Computed values

crystal	space group	system	theory	remark	result
(-111) facet of monoclinic ZrO2, bare before replacement of O by 2 Cl at 3.0 nm⁻²	-	recoil ejection of ZrCl from the surface, kick along the outward surface normal applied to ZrCl as a unit, bridging ligands included, 4 Zr-O, 1 Zr-Cl and 1 Cl-Zr surface bonds, Zr 2.35 Å beneath the topmost atom, 1.33 nm² supercell, T = 0 K	r2SCAN	-	mean d_Zr-O to the surface prior to the kick 2.05 Å; Zr–Cl internuclear separation for the bond holding it to the surface before the recoil is applied 2.77 Å; Cl–Zr internuclear separation for the bond holding it to the surface before the recoil is applied 2.65 Å; intragroup Zr-Cl bond length before the kick 2.56 Å; pre-recoil total Bader charge of the fragment 1.89 e; net atomic charge from Bader analysis of the Zr atom about to be kicked 2.56 e
reaction Ti(CH3)Cl3* → Ti(CH2)Cl3* + H* on Al-terminated γ-TiAl(110) precovered with 8.8 Cl per nm²	-	1.37 nm² of surface per periodic cell	harmonic transition-state theory on optB88-vdW//rev-vdW-DF2	the same calculation in rev-vdW-DF2 missed its lab check on clean surfaces' barriers; the layer has a lower arrangement that the search missed; the surface itself rearranges; counts from the reactant's rearranged layer; the search may have missed a lower arrangement of the layer; may include a further rebuilding of the surface; the layer is metastable; may be too fast, as any rise to the separated fragments isn't counted	log10 of the reactive uptake coefficient at 300 °C, excluding site blocking by the layer -10.3
phosphosilicate glass with one P to eight Si (modelled as Si32P4O74)	-	reaction P=O + HCl → P(Cl)-OH of one molecule with one P=O bond, at one 1.45 Å bond picked as typical, with the attacked P bonded to O at 1.45, O at 1.57, O at 1.57 and O at 1.58 Å, and the double bond's O to 1 P, with the molecule beside it, before it reacts	r²SCAN+rVV10	the glass is a bond-switching model	net charge on the attacked P by Bader partitioning 3.78 e; Bader atomic charge of O in the double bond -1.45 e; Bader charge q of the Cl from the incoming molecule -0.50 e; net atomic charge of the transferred H from Bader analysis 0.45 e
MoP	P-6m2	Sn replacing Mo (Sn_Mo)	r2SCAN	not checked against measurements	solution energy of Sn relative to bulk Sn and bulk Mo 4.99 eV
clean rutile TiO2(110) slab	-	ordered monolayer of the thiol C2H6S (R-SH → RS* + H*, R = ethyl, H* on a surface anion), 5.23 molecules/nm², 2 per cell	optB88-vdW on rev-vdW-DF2 geometries	this kind of calculation missed its lab check; sensitive to the slab's thickness; such changes were mostly too negative; not every molecule is bonded to the surface; protons moved, so the layer isn't quite the equation's product	work function change upon coating (vacuum level shift, no band bending) -0.32 eV
Hf(NH3)Cl* → HfCl* + NH3* on Hf/N-terminated HfN(100)	-	-	harmonic transition-state theory on r²SCAN+rVV10//rev-vdW-DF2	the same calculation in rev-vdW-DF2 missed its lab check on barriers; the saddle is mainly another motion than the bond's breaking	log10 of the rate constant of the forward reaction in s⁻¹ at 200 °C 4.8; log10 of the rate constant of the forward reaction in s⁻¹ at 300 °C 6.1; log10 of the rate constant of the forward reaction in s⁻¹ at 400 °C 7.1; log10 kb (s⁻¹ per site, unit coverages) at 300 °C 7.4
hexagonal La2O3	P-3m1	Ge on La's site, charge 0, spin 1/2, about C3v symmetry, nucleus: La with 7 O at 2.39 to 2.74 Å, 5.78 Å from the atom with the most spin, mean of 3 alike	r²SCAN on HSE06 geometries	this charge is never the stable one; the isotropic part lacks core polarization	isotropic part of the ¹³⁹La hyperfine tensor 8.02 MHz; axial component T of the ¹³⁹La A-tensor (A∥ = a_iso + 2T) 0.50 MHz
6-layer stack of BN in Ab Bc Ca Bc Ca Ab stacking	-	stacking order: bottom → top, anions: uppercase	HSE06 on r²SCAN+rVV10 geometries	not checked against measurements	share of the CBM partial charge density in layer 5 from the bottom 34 %; share of the CBM partial charge density in layer 6 from the bottom 28 %
InP	P63mc	mode I cleavage on (10-10), wurtzite, cleaved across the 2.41 Å interlayer spacing, mixed In/P termination on both faces	PBEsol on rescaled r²SCAN geometries	not checked against measurements	ideal work of separation to form two surfaces relaxed with (1×1) periodicity 1.204 J/m2; unrelaxed work of separation (both surfaces combined) 1.943 J/m2; ideal cleavage strength (rigid separation, estimated at the opening where the r2SCAN stress peaks) 13.5 GPa
Cu substituting for Si at the coincidence interface of Si-terminated CoSi2(111) with Si-terminated 3C-SiC(111)	-	one solute atom per 1.10 nm², matched at 9:13 surface cells, rotated by 13.9°, SiC strained by 1.5% and 1.5%	r2SCAN	this method missed its lab check; an idealized interface, with no sites tried inside the SiC	Rice-Wang embrittlement energy per solute atom, signed negative for embrittlers and positive for cohesion enhancers, solute ending up on the CoSi2 fracture surface 0.14 eV; solute effect on work of separation, ΔW_sep per unit area, solute on the CoSi2 cleavage surface 0.02 J/m2
the reaction SiBr* → Br* + Si* on Si-terminated Mo5Si3(110)	-	-	harmonic transition-state theory on rev-vdW-DF2	this method missed its lab check on barriers	log10 of the rate constant of the forward reaction in s⁻¹ at 200 °C 4.7; log10 of the rate constant of the forward reaction in s⁻¹ at 300 °C 6.1; log10 of the rate constant of the forward reaction in s⁻¹ at 400 °C 7.1; log10 kb (s⁻¹ per site, unit coverages) at 300 °C 3.9
bilayer of GaSe-type Ga2SeTe (Te-Ga-Ga-Se from the bottom) on SnSe2 with its upper layer shifted 7/12 of the cell's long diagonal from AbC CaaC stacking	-	notation read upward, anions as capital letters, coherently strained to a shared lattice, AbC-AbbA at 1/3	r²SCAN+rVV10	not checked against measurements; rough, as the gap is nearly or fully closed	energy relative to AbC AbbA stacking 11.21 meV per unit cell; vertical distance between the nearest atomic planes of adjacent layers 3.422 Å; electrostatic potential step Δφ across the slab (vacuum above minus below) -111.0 mV